First-principles data

tetragonal TbFe4Al8 [I4/mmm, no. 139]
functional: DFT (r2SCAN)
shear elastic modulus: 89.0 GPa
tensile modulus: 214 GPa
Poisson's ratio (μ): 0.20
mass density: 5.23 g cm⁻³
incompressibility K: 119 GPa
universal elastic anisotropy (A_U): 0.28